When a (001)-oriented BaLaAgSe$_{3}$ surface (Cmcm, no. 63) (terminated by a half layer of BaAgSe, with Se beneath) is calculated with r²SCAN+rVV10, the Ba surface-atom displacement along the outward normal, referenced to the slab center is -0.63 Å, the Se surface-atom displacement along the outward normal, referenced to the slab center is 0.14 Å and the Ag surface-atom displacement along the outward normal, referenced to the slab center is -0.21 Å.